Relaxed structures from a DFT study of these cases:
- a regular Ge-Ge bond with added F near the interface of GeO2 on Ge(001)
- a regular Ge-Ge bond near the interface of GeO2 on Ge(001)

They can include metastable forms and reference structures, such as a clean host or a free molecule. Learned potentials proposed many of the starting structures, and made any amorphous part.

A periodic cell (FGe124H6O63, charge +1), relaxed in r2SCAN:
194
Lattice="11.3532 0 0 0 11.3532 0 0.4811 -0.3806 28.5721" pbc="T T T"
O 4.959 4.799 0.106
H 4.287 9.298 0.067
O 5.753 0.532 0.556
O 3.115 2.783 0.837
O 8.552 8.194 0.777
H 11.111 5.391 1.029
Ge 7.172 1.333 1.289
Ge 2.002 7.419 1.278
Ge 9.735 9.437 1.308
Ge 1.934 1.604 1.47
Ge 4.236 3.993 1.509
Ge 10.136 4.325 1.527
Ge 3.821 9.151 1.497
Ge 7.409 7.08 1.628
Ge 8.554 11.148 2.634
Ge 2.893 5.599 2.736
Ge 0.152 8.352 2.655
Ge 3.007 11.139 2.738
Ge 0.122 2.706 2.752
Ge 5.869 2.743 2.818
Ge 5.692 8.314 2.846
Ge 8.684 5.557 3.011
Ge 10.012 1.216 4.085
Ge 4.447 1.218 4.163
Ge 1.496 4.157 4.182
Ge 1.466 9.83 4.159
Ge 7.136 9.818 4.159
Ge 7.205 4.126 4.307
Ge 4.345 6.867 4.267
Ge 10.161 6.999 4.255
Ge 2.961 2.68 5.524
Ge 8.644 2.64 5.596
Ge 2.902 8.37 5.58
Ge 8.617 8.407 5.554
Ge 11.4 11.205 5.593
Ge 0.137 5.531 5.675
Ge 5.751 5.495 5.705
Ge 5.8 11.205 5.655
Ge 1.506 1.286 6.963
Ge 10.037 4.088 7.024
Ge 7.209 6.98 7.003
Ge 4.338 9.776 7.012
Ge 9.993 9.787 7.038
Ge 7.219 1.259 7.058
Ge 4.328 4.051 7.06
Ge 1.539 6.948 7.068
Ge 11.462 2.68 8.434
Ge 8.596 5.525 8.403
Ge 11.419 8.347 8.439
Ge 5.768 8.366 8.434
Ge 2.909 11.211 8.392
Ge 5.768 2.655 8.461
Ge 2.933 5.501 8.476
Ge 8.6 11.189 8.487
Ge 7.18 4.123 9.829
Ge 1.506 9.777 9.809
Ge 4.312 1.249 9.859
Ge 10.044 1.258 9.86
Ge 1.501 4.081 9.898
Ge 4.373 6.929 9.861
Ge 10 6.91 9.862
Ge 7.148 9.782 9.901
Ge 8.606 2.709 11.218
Ge 2.922 8.364 11.223
Ge 11.474 11.177 11.249
Ge 2.93 2.664 11.323
Ge 5.753 5.487 11.284
Ge 11.413 5.493 11.296
Ge 8.572 8.325 11.281
Ge 5.682 11.189 11.306
Ge 7.102 1.367 12.599
Ge 1.523 6.941 12.636
Ge 10.046 9.758 12.634
Ge 1.525 1.185 12.729
Ge 10.009 4.04 12.723
Ge 7.145 6.9 12.707
Ge 4.246 9.762 12.747
Ge 4.333 4.107 12.752
Ge 8.561 -0.091 13.851
Ge 11.47 2.586 14.121
Ge 2.877 5.547 14.122
Ge 8.568 5.467 14.103
Ge 5.65 8.294 14.098
Ge 11.494 8.347 14.073
Ge 5.744 2.694 14.188
Ge 2.857 11.151 14.29
Ge 7.129 9.881 15.203
Ge 9.89 1.175 15.428
Ge 10.168 6.8 15.396
Ge 1.534 4.032 15.517
Ge 4.378 1.2 15.646
Ge 7.151 4.154 15.624
Ge 4.196 6.99 15.641
Ge 1.416 9.634 15.774
Ge 8.681 8.437 16.315
Ge 8.81 2.842 16.829
Ge 5.938 -0.221 16.877
Ge 11.267 5.196 16.891
Ge 10.906 10.86 16.919
Ge 3.219 2.946 16.953
Ge 5.534 5.452 16.955
O 9.943 4.106 17.289
F 7.511 7.519 17.278
Ge 2.917 8.364 17.324
O 4.52 4.059 17.363
H 6.879 0.641 17.72
O 9.499 9.442 17.674
H 0.444 5.665 18.224
O 11.156 0.38 18.417
O 8.497 2.083 18.404
Ge 4.61 9.802 18.41
O 2.501 2.594 18.532
O 5.738 6.193 18.561
O 2.16 7.345 18.635
O 3.98 -0.137 19.271
O 10.757 7.548 19.348
Ge 9.449 8.704 19.389
O 7.133 4.112 19.617
O 5.454 8.838 19.647
O 1.253 9.717 19.599
Ge 6.352 7.35 19.731
Ge 1.05 7.989 19.837
Ge 8.5 3.03 19.88
O 8.038 7.862 19.877
Ge 11.381 10.917 19.954
Ge 2.881 3.166 20.148
O 10.06 3.782 20.069
O 4.168 4.349 20.156
O 9.877 10.079 20.371
Ge 5.809 4.586 20.693
O 1.483 4.013 20.75
Ge 4.139 0.348 20.943
O 0.577 0.725 21.077
O 6.084 6.285 21.125
O 3.202 1.793 21.171
O 5.811 0.725 21.303
O 8.228 2.005 21.263
Ge 11.212 3.913 21.375
O 1.264 7.649 21.525
O 3.587 10.349 21.889
Ge 6.698 1.997 22.123
O 6.009 3.604 22.129
O 10.898 5.456 22.092
O 10.906 2.737 22.621
O 5.724 8.506 22.552
Ge 11.517 1.111 22.742
Ge 0.438 6.756 22.813
O 10.344 -0.049 23.248
Ge 4.467 9.576 23.187
O 10.469 7.596 23.637
O 7.753 6.466 23.651
Ge 6.157 7.217 23.693
O 1.563 1.049 23.771
O 6.997 1.642 23.788
O 3.574 3.011 23.791
O 4.699 6.199 23.899
O 1.739 6.29 23.885
O 3.257 8.684 24.081
H 4.053 3.743 24.2
O 5.073 10.899 24.154
Ge 3.226 6.991 24.528
O 7.998 10.446 24.454
Ge 6.624 0.162 24.629
Ge 9.257 6.737 24.609
Ge 2.258 2.352 24.716
Ge 9.597 -0.241 24.835
O 1.035 3.575 24.93
O 10.079 5.254 25.067
O 6.078 8.253 25.128
H 9.567 1.052 25.623
O 10.366 9.782 25.644
Ge 11.25 4.336 25.997
O 8.731 7.573 26.064
O 2.884 1.639 26.183
O 6.512 0.641 26.306
O 3.125 6.724 26.259
O 1.623 10.341 26.363
Ge 7.078 7.97 26.518
O 10.381 3.029 26.794
O 0.526 7.789 26.842
Ge 11.533 9.495 26.881
Ge 2.675 0.169 27.084
O 0.846 5.158 27.227
O 6.341 6.564 27.241
Ge 1.763 6.664 27.398
O 4.203 10.708 27.367
O 6.896 9.403 27.505
Ge 5.939 10.892 27.524
O 8.072 4.316 27.633
Ge 9.324 3.208 28.197
Ge 6.9 5.38 28.41
O 8.59 1.626 28.51
O 10.859 9.891 28.453
O 1.795 0.533 28.55

A periodic cell (FGe124H6O63, charge +1), relaxed in r2SCAN:
194
Lattice="11.3532 0 0 0 11.3532 0 0.4811 -0.3806 28.5721" pbc="T T T"
O 5.008 4.822 0.101
H 4.354 9.264 0.054
O 5.783 0.567 0.601
O 3.158 2.825 0.819
O 8.571 8.226 0.783
H 11.144 5.426 1.023
Ge 7.21 1.373 1.31
Ge 2.025 7.438 1.28
Ge 9.755 9.472 1.298
Ge 1.964 1.649 1.435
Ge 4.278 4.027 1.505
Ge 10.178 4.355 1.524
Ge 3.859 9.164 1.479
Ge 7.447 7.108 1.654
Ge 0.189 8.398 2.647
Ge 8.602 11.19 2.639
Ge 0.176 2.747 2.749
Ge 2.94 5.634 2.736
Ge 3.051 11.177 2.694
Ge 5.914 2.791 2.826
Ge 5.729 8.353 2.85
Ge 8.739 5.591 3.019
Ge 4.488 1.253 4.147
Ge 10.068 1.26 4.08
Ge 1.52 9.879 4.139
Ge 1.549 4.196 4.181
Ge 7.18 9.861 4.155
Ge 7.257 4.168 4.312
Ge 4.392 6.906 4.268
Ge 10.215 7.043 4.256
Ge 3.019 2.723 5.517
Ge 8.668 8.457 5.546
Ge 8.706 2.686 5.593
Ge 2.956 8.42 5.57
Ge 0.11 11.254 5.58
Ge 5.809 5.545 5.704
Ge 0.2 5.579 5.675
Ge 5.851 11.254 5.651
Ge 1.569 1.333 6.955
Ge 10.104 4.132 7.024
Ge 7.272 7.028 6.996
Ge 4.397 9.819 7.007
Ge 10.052 9.843 7.021
Ge 7.282 1.309 7.051
Ge 4.391 4.099 7.051
Ge 1.603 7 7.064
Ge 2.97 -0.094 8.383
Ge 0.187 2.729 8.434
Ge 8.668 5.58 8.394
Ge 5.843 8.417 8.428
Ge 11.471 8.401 8.418
Ge 8.678 -0.101 8.483
Ge 5.842 2.715 8.45
Ge 3.01 5.559 8.472
Ge 4.387 1.302 9.83
Ge 7.26 4.183 9.823
Ge 1.549 9.83 9.787
Ge 10.131 1.314 9.875
Ge 1.58 4.141 9.89
Ge 4.459 6.98 9.863
Ge 10.068 6.968 9.855
Ge 7.24 9.832 9.883
Ge 8.709 2.798 11.219
Ge 2.971 8.42 11.182
Ge 0.192 -0.141 11.274
Ge 5.773 -0.109 11.261
Ge 3.021 2.72 11.298
Ge 5.862 5.553 11.297
Ge 11.49 5.561 11.284
Ge 8.656 8.388 11.288
Ge 7.209 1.411 12.546
Ge 1.605 6.997 12.624
Ge 1.619 1.255 12.704
Ge 4.441 4.148 12.731
Ge 10.092 4.158 12.746
Ge 7.239 6.986 12.739
Ge 4.29 9.847 12.662
Ge 10.137 9.771 12.686
Ge 8.644 -0.028 13.851
Ge 5.613 8.344 14.031
Ge 5.893 2.738 14.146
Ge 11.549 2.651 14.079
Ge 2.968 5.576 14.08
Ge 0.294 8.395 14.138
Ge 8.693 5.612 14.19
Ge 3.015 -0.092 14.251
Ge 6.976 10.047 15.058
Ge 10.034 1.22 15.398
Ge 1.693 4.016 15.468
Ge 10.405 6.789 15.54
Ge 4.576 1.258 15.643
Ge 7.299 4.169 15.599
Ge 4.259 6.989 15.633
F 8.193 8.693 15.662
Ge 1.637 9.801 15.74
Ge 8.97 2.868 16.833
Ge 10.994 10.816 16.765
Ge 3.396 3.005 16.931
Ge 11.498 5.118 16.934
Ge 5.67 5.461 16.903
Ge 9.666 8.688 16.854
Ge 6.044 11.124 16.959
Ge 2.984 8.39 17.304
O 10.185 4.02 17.367
O 4.509 4.26 17.537
H 7.05 0.606 17.746
O 6.388 6.469 18.189
O 8.538 8.821 18.203
H 0.686 5.586 18.264
O 10.795 0.184 18.386
O 8.453 2.152 18.37
O 2.566 2.437 18.384
Ge 4.723 9.709 18.431
O 2.111 7.466 18.617
O 10.713 7.562 19.34
O 3.979 11.081 19.26
O 6.738 3.914 19.575
O 5.578 8.767 19.672
O 1.117 9.792 19.697
Ge 6.367 7.21 19.78
Ge 0.996 8.053 19.85
Ge 9.215 8.415 19.778
Ge 8.242 3.029 19.864
Ge 11.079 10.83 19.957
Ge 2.61 2.94 20.062
O 9.623 4.029 20.193
O 3.84 4.152 20.302
O 1.103 3.733 20.395
O 7.972 7.451 20.494
O 9.729 9.874 20.592
Ge 5.498 4.4 20.737
Ge 3.979 0.225 20.929
O 5.622 6.132 20.945
O 11.467 0.785 20.996
O 2.843 1.536 21.067
O 8.046 1.925 21.197
O 5.603 0.727 21.325
Ge 10.975 3.92 21.296
O 1.268 7.667 21.524
O 3.521 10.203 21.885
O 10.943 5.493 22
Ge 6.571 1.922 22.146
O 5.883 3.537 22.207
O 10.722 2.816 22.616
O 5.7 8.403 22.593
Ge 11.219 1.145 22.692
Ge 0.448 6.757 22.801
Ge 4.433 9.488 23.189
O 10.011 0.067 23.275
O 3.41 2.824 23.594
O 10.453 7.573 23.611
O 1.277 0.986 23.71
O 7.723 6.431 23.722
O 6.974 1.534 23.776
Ge 6.133 7.181 23.803
O 1.723 6.249 23.885
H 3.949 3.521 23.99
O 4.691 6.142 23.984
O 3.235 8.623 24.117
O 5.025 10.836 24.132
Ge 2.12 2.233 24.606
Ge 9.257 6.738 24.623
Ge 3.201 6.934 24.566
O 7.921 10.357 24.644
Ge 6.554 0.097 24.67
Ge 9.514 -0.264 24.929
O 1.028 3.557 24.907
O 10.083 5.259 25.078
O 6.046 8.254 25.197
O 10.498 9.791 25.532
H 9.485 0.963 25.814
O 2.838 1.505 26.021
Ge 11.252 4.315 25.985
O 8.756 7.639 26.052
O 6.4 0.675 26.312
O 3.092 6.7 26.295
O 1.71 10.181 26.475
Ge 7.111 8.024 26.552
O 10.38 3.011 26.78
O 0.455 7.727 26.886
Ge 11.529 9.446 26.873
Ge 2.661 0.144 27.084
O 0.852 5.11 27.228
O 6.398 6.612 27.285
Ge 1.732 6.634 27.428
O 6.927 9.463 27.529
O 4.193 10.754 27.491
O 8.126 4.362 27.64
Ge 5.932 10.931 27.578
Ge 9.355 3.227 28.201
Ge 6.95 5.409 28.435
O 10.8 9.914 28.4
O 1.77 0.654 28.501
O 8.595 1.657 28.506

A periodic cell (FGe124H6O63, net moment 1 μB), relaxed in r2SCAN:
194
Lattice="11.3532 0 0 0 11.3532 0 0.4811 -0.3806 28.5721" pbc="T T T"
O 4.991 4.823 0.112
H 4.341 9.283 0.062
O 5.8 0.524 0.571
O 3.147 2.813 0.83
O 8.573 8.228 0.786
H 11.135 5.419 1.018
Ge 7.204 1.353 1.3
Ge 2.027 7.43 1.28
Ge 9.758 9.468 1.316
Ge 1.957 1.639 1.46
Ge 4.267 4.018 1.515
Ge 10.167 4.352 1.524
Ge 3.852 9.165 1.487
Ge 7.436 7.11 1.639
Ge 2.93 5.626 2.747
Ge 0.186 8.382 2.655
Ge 3.04 11.167 2.716
Ge 8.593 11.182 2.65
Ge 0.16 2.744 2.757
Ge 5.903 2.771 2.823
Ge 5.722 8.346 2.853
Ge 8.72 5.588 3.012
Ge 10.054 1.256 4.091
Ge 4.476 1.244 4.16
Ge 1.532 4.19 4.192
Ge 1.508 9.866 4.152
Ge 7.17 9.851 4.167
Ge 7.242 4.158 4.309
Ge 4.383 6.9 4.275
Ge 10.196 7.033 4.259
Ge 3.001 2.713 5.529
Ge 8.688 2.68 5.602
Ge 2.944 8.409 5.583
Ge 8.656 8.444 5.563
Ge 0.095 11.246 5.59
Ge 5.795 5.532 5.71
Ge 0.177 5.572 5.683
Ge 5.836 11.242 5.66
Ge 1.55 1.324 6.973
Ge 10.079 4.129 7.035
Ge 7.251 7.015 7.013
Ge 4.381 9.811 7.021
Ge 10.043 9.835 7.034
Ge 7.263 1.299 7.059
Ge 4.372 4.089 7.061
Ge 1.583 6.992 7.072
Ge 2.958 -0.102 8.402
Ge 0.157 2.724 8.445
Ge 8.644 5.569 8.418
Ge 5.819 8.407 8.447
Ge 11.466 8.399 8.437
Ge 5.819 2.701 8.461
Ge 2.984 5.547 8.478
Ge 8.655 11.237 8.487
Ge 7.228 4.162 9.842
Ge 1.554 9.82 9.818
Ge 4.372 1.291 9.857
Ge 10.094 1.306 9.876
Ge 1.55 4.135 9.901
Ge 4.424 6.967 9.875
Ge 10.047 6.975 9.862
Ge 7.217 9.825 9.901
Ge 8.657 2.759 11.24
Ge 2.973 8.408 11.234
Ge 5.758 -0.118 11.296
Ge 11.521 -0.137 11.263
Ge 2.99 2.712 11.31
Ge 5.817 5.536 11.304
Ge 11.463 5.568 11.287
Ge 8.633 8.383 11.305
Ge 7.172 1.389 12.621
Ge 1.589 1.241 12.71
Ge 10.051 4.143 12.713
Ge 1.559 7.004 12.657
Ge 7.207 6.957 12.733
Ge 4.331 9.806 12.723
Ge 10.106 9.807 12.679
Ge 4.39 4.143 12.754
Ge 8.637 -0.037 13.913
Ge 11.524 2.684 14.048
Ge 2.93 5.591 14.108
Ge 5.711 8.354 14.116
Ge 11.573 8.424 14.133
Ge 2.958 -0.154 14.239
Ge 5.811 2.733 14.191
Ge 8.642 5.561 14.158
Ge 7.221 9.892 15.254
Ge 10.041 1.28 15.398
Ge 1.575 4.077 15.479
Ge 10.228 6.911 15.489
Ge 4.451 1.22 15.63
Ge 7.199 4.199 15.632
Ge 4.249 7.009 15.636
Ge 1.542 9.776 15.766
Ge 8.634 8.413 16.503
Ge 8.887 2.893 16.794
Ge 10.94 10.884 16.8
Ge 5.979 -0.218 16.89
Ge 3.232 2.941 16.9
Ge 11.332 5.232 16.892
Ge 5.545 5.452 16.98
F 7.395 7.227 17.043
O 10 4.154 17.312
Ge 2.947 8.377 17.302
O 4.489 4.078 17.372
H 6.881 0.653 17.761
O 8.868 9.233 18.062
H 0.568 5.615 18.227
O 8.458 2.143 18.347
O 10.933 0.271 18.42
O 2.468 2.521 18.448
Ge 4.675 9.745 18.405
O 5.635 6.173 18.61
O 2.119 7.371 18.583
O 3.966 -0.223 19.259
O 10.703 7.452 19.357
O 6.979 4.06 19.639
Ge 9.288 8.48 19.587
O 1.153 9.693 19.605
O 5.564 8.828 19.657
Ge 6.28 7.247 19.836
Ge 0.985 7.961 19.795
Ge 8.39 3.025 19.851
Ge 11.186 10.799 19.939
Ge 2.759 3.055 20.09
O 9.895 3.856 20.103
O 4.038 4.238 20.187
O 7.997 7.478 20.155
O 9.816 9.856 20.547
O 1.349 3.904 20.654
Ge 5.663 4.494 20.738
Ge 4.056 0.271 20.923
O 0.364 0.658 21.038
O 3.047 1.672 21.112
O 8.14 1.935 21.191
O 5.858 6.189 21.209
O 5.715 0.659 21.327
Ge 11.108 3.883 21.352
O 1.264 7.58 21.478
O 3.53 10.286 21.901
Ge 6.646 1.916 22.105
O 10.88 5.414 22.12
O 5.923 3.507 22.164
O 5.692 8.46 22.539
O 10.806 2.713 22.603
Ge 11.363 1.065 22.699
Ge 0.424 6.737 22.781
Ge 4.439 9.532 23.184
O 10.158 -0.033 23.261
O 7.721 6.421 23.638
O 10.442 7.577 23.595
O 3.475 2.892 23.687
Ge 6.114 7.152 23.666
O 1.399 0.979 23.754
O 7.024 1.544 23.752
O 4.653 6.145 23.904
O 1.696 6.281 23.896
H 3.955 3.638 24.067
O 3.233 8.649 24.089
O 5.045 10.846 24.168
Ge 3.194 6.958 24.532
Ge 6.591 0.116 24.646
Ge 2.162 2.277 24.648
Ge 9.235 6.725 24.574
O 7.949 10.366 24.585
Ge 9.549 -0.283 24.89
O 1.011 3.563 24.894
O 10.053 5.255 25.081
O 6.027 8.192 25.102
O 10.444 9.759 25.595
H 9.524 0.979 25.726
Ge 11.242 4.328 25.974
O 8.713 7.599 26.01
O 2.832 1.583 26.106
O 6.448 0.673 26.3
O 3.104 6.716 26.267
O 1.677 10.249 26.438
Ge 7.06 7.981 26.477
O 10.38 3.023 26.783
O 0.484 7.752 26.909
Ge 11.536 9.465 26.895
Ge 2.66 0.168 27.094
O 0.855 5.126 27.209
O 6.358 6.585 27.252
Ge 1.754 6.638 27.414
O 6.879 9.422 27.454
O 4.195 10.757 27.451
Ge 5.936 10.917 27.538
O 8.102 4.344 27.642
Ge 9.347 3.225 28.199
Ge 6.93 5.409 28.421
O 10.829 9.923 28.436
O 1.775 0.612 28.536
O 8.601 1.648 28.508

A periodic cell (FGe124H6O63, charge -1), relaxed in r2SCAN:
194
Lattice="11.3532 0 0 0 11.3532 0 0.4811 -0.3806 28.5721" pbc="T T T"
O 4.999 4.822 0.108
H 4.338 9.29 0.054
O 5.792 0.56 0.569
O 3.153 2.819 0.82
O 8.573 8.227 0.784
H 11.137 5.423 1.011
Ge 7.21 1.361 1.304
Ge 2.031 7.43 1.278
Ge 9.758 9.468 1.316
Ge 1.964 1.643 1.449
Ge 4.274 4.02 1.514
Ge 10.175 4.355 1.527
Ge 3.857 9.167 1.482
Ge 7.445 7.109 1.653
Ge 8.597 11.184 2.648
Ge 2.937 5.628 2.745
Ge 0.192 8.387 2.652
Ge 3.048 11.171 2.709
Ge 0.171 2.745 2.755
Ge 5.912 2.778 2.825
Ge 5.727 8.35 2.853
Ge 8.733 5.59 3.022
Ge 10.062 1.257 4.088
Ge 1.516 9.87 4.148
Ge 4.486 1.248 4.158
Ge 1.543 4.193 4.192
Ge 7.179 9.854 4.169
Ge 7.252 4.16 4.313
Ge 4.389 6.901 4.274
Ge 10.21 7.039 4.263
Ge 3.013 2.717 5.527
Ge 8.699 2.682 5.602
Ge 2.953 8.413 5.582
Ge 8.67 8.452 5.566
Ge 0.104 11.248 5.588
Ge 5.803 5.536 5.711
Ge 0.192 5.577 5.686
Ge 5.847 11.247 5.661
Ge 1.562 1.327 6.965
Ge 10.092 4.132 7.032
Ge 7.263 7.02 7.006
Ge 4.393 9.814 7.019
Ge 10.059 9.84 7.042
Ge 7.279 1.301 7.061
Ge 4.383 4.09 7.063
Ge 1.598 6.997 7.076
Ge 2.968 -0.097 8.395
Ge 0.172 2.724 8.438
Ge 8.656 5.576 8.41
Ge 5.833 8.408 8.442
Ge 11.488 8.406 8.448
Ge 8.673 -0.108 8.496
Ge 5.833 2.7 8.463
Ge 2.997 5.55 8.483
Ge 7.244 4.171 9.833
Ge 1.579 9.833 9.831
Ge 4.381 1.288 9.855
Ge 10.119 1.315 9.884
Ge 1.562 4.131 9.898
Ge 4.44 6.972 9.876
Ge 10.06 6.976 9.859
Ge 7.231 9.823 9.896
Ge 8.683 2.786 11.235
Ge 3.011 8.427 11.245
Ge 0.196 -0.123 11.28
Ge 5.762 -0.133 11.288
Ge 3.001 2.709 11.31
Ge 5.832 5.537 11.299
Ge 11.468 5.559 11.28
Ge 8.651 8.388 11.302
Ge 7.182 1.397 12.567
Ge 1.571 7.007 12.619
Ge 1.622 1.25 12.738
Ge 4.401 4.147 12.749
Ge 10.073 4.15 12.739
Ge 7.223 6.956 12.726
Ge 10.121 9.814 12.678
Ge 4.362 9.814 12.769
Ge 8.614 -0.024 13.876
Ge 11.556 2.701 14.073
Ge 2.938 5.615 14.08
Ge 5.769 8.346 14.149
Ge 11.579 8.385 14.114
Ge 5.838 2.716 14.152
Ge 8.653 5.593 14.174
Ge 3.008 -0.12 14.283
Ge 7.319 9.847 15.288
Ge 10.062 1.259 15.35
Ge 1.603 4.128 15.472
Ge 7.206 4.176 15.586
Ge 4.262 6.989 15.63
Ge 10.162 6.982 15.551
Ge 4.524 1.256 15.661
Ge 1.559 9.78 15.708
F 1.727 1.374 16.416
Ge 9.195 8.991 16.549
Ge 10.933 10.815 16.706
Ge 8.919 2.886 16.75
Ge 3.06 2.79 16.895
Ge 5.491 5.338 16.936
Ge 11.329 5.27 16.861
Ge 6.04 11.113 16.875
O 10.022 4.149 17.278
Ge 2.948 8.4 17.268
O 4.377 4.084 17.439
H 6.939 0.585 17.794
O 8.392 8.835 18.147
H 0.554 5.62 18.214
O 6.185 6.381 18.243
O 10.808 0.171 18.346
O 8.467 2.157 18.315
Ge 4.708 9.726 18.377
O 2.385 2.576 18.524
O 2.099 7.421 18.572
O 3.994 -0.24 19.239
O 10.671 7.508 19.313
O 6.892 3.992 19.624
Ge 9.194 8.426 19.637
O 5.503 8.758 19.657
O 1.127 9.731 19.681
Ge 8.355 3.022 19.815
Ge 6.338 7.224 19.766
Ge 0.955 7.994 19.777
Ge 11.106 10.8 19.891
Ge 2.707 3.051 20.143
O 9.826 3.905 20.121
O 3.984 4.228 20.282
O 7.967 7.478 20.417
O 9.732 9.865 20.495
O 1.312 3.879 20.79
Ge 5.627 4.44 20.769
Ge 4.042 0.256 20.897
O 11.57 0.72 20.964
O 3.011 1.632 21.123
O 5.743 6.162 21.056
O 8.126 1.913 21.15
O 5.693 0.651 21.342
Ge 11.033 3.885 21.379
O 1.224 7.552 21.453
O 3.526 10.267 21.884
Ge 6.655 1.892 22.096
O 5.952 3.495 22.207
O 10.815 5.412 22.167
Ge 11.278 1.069 22.649
O 10.69 2.709 22.622
O 5.699 8.447 22.569
Ge 0.4 6.732 22.772
O 10.119 -0.07 23.232
Ge 4.431 9.526 23.167
O 10.44 7.586 23.616
O 1.331 0.98 23.691
O 7.064 1.498 23.733
O 3.443 2.873 23.659
O 7.703 6.422 23.69
Ge 6.111 7.179 23.733
O 4.657 6.155 23.93
O 1.685 6.28 23.881
H 3.923 3.605 24.064
O 3.225 8.649 24.082
O 5.039 10.836 24.16
Ge 3.177 6.96 24.524
Ge 6.591 0.09 24.638
Ge 2.116 2.253 24.597
Ge 9.234 6.735 24.594
O 7.944 10.33 24.614
Ge 9.545 -0.299 24.874
O 0.989 3.557 24.869
O 10.036 5.262 25.114
O 6.019 8.219 25.16
O 10.474 9.767 25.577
H 9.522 0.971 25.698
O 2.788 1.544 26.049
Ge 11.239 4.321 25.97
O 8.725 7.624 26.028
O 6.447 0.672 26.285
O 3.088 6.726 26.26
Ge 7.078 8.002 26.515
O 1.701 10.194 26.471
O 10.383 3.016 26.784
O 0.457 7.731 26.923
Ge 11.532 9.449 26.898
Ge 2.654 0.158 27.082
O 0.871 5.107 27.198
O 6.378 6.599 27.279
Ge 1.748 6.632 27.416
O 4.2 10.777 27.449
O 6.897 9.444 27.491
Ge 5.941 10.934 27.542
O 8.109 4.346 27.645
Ge 9.355 3.227 28.203
Ge 6.942 5.408 28.437
O 10.814 9.923 28.427
O 1.775 0.633 28.518
O 8.607 1.65 28.507
